First-principles data

thermal ALD of PtSi on Si-terminated PtSi(011) (axes b < a < c) from Pt(acac)2, then SiH4, then H2 (doses: 10 Pa for 2 s then 100 Pa for 10 s then 100 Pa for 10 s, with 5 s purges, acac: acetylacetonate) was studied in a mean-field microkinetic model on optB88-vdW//rev-vdW-DF2 (worse than guessing on published processes) (remark: this model missed its lab check; the model has no sink for the precursor's carbon, so any that stays limits growth; saturation is unsure, as dense layers rebuild the surface; no growth of PtSi, with solid SiO2 favoured; that may be false, as this functional puts deposition too far uphill), where its net Pt growth per cycle (400 °C) equals 0.069 atoms/nm² and its net Si growth per cycle (400 °C) equals 0.069 atoms/nm².